We ran DFT (LDA) on Ruddlesden-Popper Sr4Ti3O10 with 4 Ba for Sr in 2 formula units (lowest arrangement found, stress-free, space group I4/mmm, the ideal Ruddlesden-Popper cell's axes a ≤ b) (remark: the same calculation in r2SCAN+rVV10 missed its lab check; functionals disagree on whether it's polar) and found that its soft phonon frequency for polarization along a is 52 1/cm, its soft-mode frequency along the b axis is 52 1/cm, its soft-mode frequency along the c axis is 138 1/cm, its soft-mode fraction of the ionic dielectric constant along a is 0.86, its fractional soft-mode contribution to ε$_{ion}$ along b is 0.86 and its Δε$_{soft}$/ε$_{ion}$ along c is 0.11.
We ran rev-vdW-DF2 on the Mo$_3$Si(110) surface reaction Si$_3$H$_8$* → SiH$_3$SiH$_2$SiH$_2$* + H* (Si-terminated slab, 8.9 at./nm² of preadsorbed Si) (1.35 nm² surface supercell) (remark: not checked against measurements) and found that its reaction energy relative to isolated adsorbed species, without coadsorbate interactions is -0.92 eV.
We ran PBEsol + non-self-consistent spin-orbit coupling on rescaled r²SCAN geometries on a free-standing 1.35 nm diameter [010] nanowire of PtSi in Pnma (34 atoms per repeat, as Pt17Si17, 300 K, current along the wire) (remark: not checked against measurements) and found that its ballistic conductance G$_b$ is 8.32 G₀, its area-normalized ballistic conductance is 0.458 ×10¹⁵ S/m², its ballistic conductance per unit area normalised by its bulk value is 1.13 and its conductivity normalised by its bulk value at the same constant τ is 0.706.
When the complex formed by O-site C and Hf-site Zr in baddeleyite-type hafnium oxide (charge -1, spin 1/2, on the O site with 4 Hf at a mean 2.20 Å, about C1 symmetry, nucleus: O with 3 Hf at 2.04 to 2.15 Å, 2.92 Å from the atom with the most spin) is calculated with DFT-HSE06 (remark: this charge is never the stable one), the ¹⁷O Fermi contact term is -7.57 MHz, the anisotropic ¹⁷O hyperfine coupling constant b (A∥ = a + 2b) is -3.77 MHz, the ¹⁷O quadrupole coupling constant is -0.76 MHz, the asymmetry parameter η is 0.71, the ∫(ρ↑ − ρ↓) dV over the atom's Voronoi cell is 0.024 electrons and the s contribution to the site's PAW-sphere spin magnetisation is 0.001 electrons.
When loss of one H atom from adsorbed CHNH$_2$ to the surface, forming CNH$_2$* and H*, on Al-terminated NiAl(100) is calculated with rev-vdW-DF2 (remark: not checked against measurements), the reaction energy relative to isolated adsorbed species, without coadsorbate interactions is 0.57 eV.
We ran RPBE+D4 on interstitial B at the coincidence interface of Pnma NiSi(010) with two sheets of graphene (a single solute atom per 1.13 nm², 4:21 in-plane cell ratio, misoriented by 12.6°, graphene strained 2.4%/1%) (remark: not checked against measurements; an idealized interface, with no sites tried inside the graphene) and found that its segregation energy at the most stable site, relative to an interstitial site in bulk NiSi (negative = favourable) is -1.71 eV.
We ran HSE06 on r²SCAN geometries on an O atom (bonded to 2 In and 1 Ga; 3.62 Å from the defect) at interstitial H (charge +1; as a hydroxyl; nearest metals Ga at 2.3 Å, Ga at 2.6 Å, In at 2.6 Å, In at 3.0 Å and Ga at 3.0 Å) in amorphous In-Ga-Zn oxide (In:Ga:Zn = 2:3:1) (remark: such values missed their lab check; a learned potential made the glass) and found that its NQCC C_Q for ¹⁷O is 5.18 MHz.
We ran harmonic transition-state theory on rev-vdW-DF2 on F loss from WOF$_4$* to form WOF$_3$* and F* on the Si-terminated (112) facet of tetragonal-phase WSi$_2$ already carrying 14.5 Si adatoms per nm² (1.24 nm² surface supercell) (remark: this method missed its lab check on clean surfaces' barriers; an adsorbed state may be short-lived; the search may have missed a lower arrangement of the layer; may be too fast, as any rise to the separated fragments isn't counted) and found that its log10 of the rate constant of the forward reaction in s⁻¹ at 200 °C is 8.8, its log10 of the rate constant of the forward reaction in s⁻¹ at 300 °C is 9.5 and its log10 of the rate constant of the forward reaction in s⁻¹ at 400 °C is 9.9.
We ran DFT-HSE06 on interstitial H near the interface of HfO2/SiO2 on Si0.75Ge0.25(001) strained to Si (0.3 Å into the amorphous SiO2 from interface 4, the lower (001) face of Si0.75Ge0.25 against SiO2, bonded to 1 O at charge +1, bonded to 1 Si at charge -1) (remark: one site in one model; its rebonding leaves an atom further out short of a bond) and found that its total spin magnetisation in charge state 0 is 1 μ_B, its minimum bond length at the H atom (H–Si bond), charge state 0 is 1.488 Å, its net atomic charge on the H atom from IAO population analysis, charge state 0 is -0.16 e and its largest atomic Hirshfeld spin population, on Ge, charge state 0 is 0.45 μ_B.
When the aqueous cleavage of the Ge-Ge bond of GeH-Ge at a corner of a ten-atom cage cut from germanium and capped with H, as on a (111) face (a cluster model of germanium) by F⁻ (3 additional explicit water molecules, 1 M etchant, direct pathway without adduct formation) is calculated with ωB97M-V/SMD//B3LYP-D4 (remark: this method missed its lab check; ωB97M-V's barriers for Ge and SiGe are far above those from measured etch rates), the maximum Gibbs energy rise from the reactants or any minimum to a later transition state at 25 °C is 160.2 kJ/mol, the log10 of the Eyring rate constant per bond (s⁻¹) at 25 °C and 1 M etchant is -15.3 and the log_10 of the per-bond second-order Eyring rate constant (M⁻¹ s⁻¹) at 25 °C in the dilute limit is -15.3.
When initially bare rutile SnO2(110), after replacing 3.1 O per nm² by S (surface unit cell of 1.29 nm²) is calculated with r²SCAN+rVV10 (remark: from a provisional projection; sensitive to the slab's thickness), the ⟨ICOHP⟩ of S–Sn bonds, added S bound to 3 Sn is -3.87 eV and the ⟨ICOBI⟩(S–Sn), added S, CN_Sn = 3 is 0.61.
When gaseous NbFCl4 (name: tetrachlorofluoroniobium) is calculated with CCSD(T)//ωB97X-D3(BJ) (remark: not checked against measurements), the IP_vert is 11.46 eV, the adiabatic IP is 10.46 eV, the EA_v is 2.48 eV, the adiabatic electron affinity (EA_a) is 3.22 eV and the vertical detachment energy of the anion is 3.47 eV.
We ran binary-encounter-Bethe (BEB) theory on G0W0 levels//ωB97X-D3(BJ) on gaseous Te(NH2) (name: amidotellurium) (remark: not checked against measurements) and found that its ⟨σ$_{ion}$ v⟩ for Maxwellian electrons at kT_e = 2 eV is 8.9e-16 m³/s, its ⟨σ$_{ion}$ v⟩ for Maxwellian electrons at kT_e = 3 eV is 4.9e-15 m³/s, its ⟨σ$_{ion}$ v⟩ for Maxwellian electrons at kT_e = 5 eV is 2.2e-14 m³/s and its ⟨σ$_{ion}$ v⟩ for Maxwellian electrons at kT_e = 10 eV is 8.4e-14 m³/s.
We ran harmonic transition-state theory on r²SCAN+rVV10//rev-vdW-DF2 on the reaction N$_2$H$_4$* → NH$_2$NH* + H* on Ru(10$\bar{1}$5) precovered with 2.2 TMM per nm² (1.35 nm² cell, tmm: trimethylenemethane) (remark: the same calculation in rev-vdW-DF2 missed its lab check on clean surfaces' barriers; the layer rearranges into a lower form than its reference; the layer has a lower arrangement that the search missed; counts from the reactant's rearranged layer; the search may have missed a lower arrangement of the layer) and found that its log10 of the rate constant of the forward reaction in s⁻¹ at 200 °C is 8.5, its log10 of the rate constant of the forward reaction in s⁻¹ at 300 °C is 9.4, its log10 of the rate constant of the forward reaction in s⁻¹ at 400 °C is 10.0 and its log10(k$_{rev}$/s⁻¹) at 300 °C, per site at unit coverages is 3.3.
We ran DFT-PBEsol on diffusion of the interstitial C along the Σ3 (112)[1-10] symmetric tilt grain boundary in fluorite CoSi2 (remark: not checked against measurements; some host atoms leave their sites in the lowest form; the defect's lowest form includes an antisite, and might come apart) and found that its migration barrier along the easiest direction, referenced to bulk is -0.46 eV and its migration barrier in the easiest direction minus the bulk's, plus the segregation energy is -1.08 eV.
We ran transition-state theory on PBEsol on a single Zr adatom at a B step (with a triangular microfacet) of Zr(0001) (remark: the same calculation in r2SCAN+rVV10 missed its lab check on barriers) and found that its hopping rate per path along the step edge, at its foot, at 25 °C is 2.3e+07 s⁻¹, its hopping rate per path along the step edge, at its foot, at 100 °C is 2.3e+08 s⁻¹, its hopping rate per path along the step edge, at its foot, at 250 °C is 3e+09 s⁻¹ and its hopping rate per path along the step edge, at its foot, at 400 °C is 1.3e+10 s⁻¹.